DFT results

According to PBE0-D3(BJ)//ωB97X-D3(BJ), the gas-phase dissociative ionization e⁻ + Si(NMe2)(OMe)3 → Si(NMe2)(OMe)2 + OCH3⁺ (rearranged) + 2 e⁻ (remark: not checked against measurements) has a thermochemical threshold at 0 K of 12.31 eV.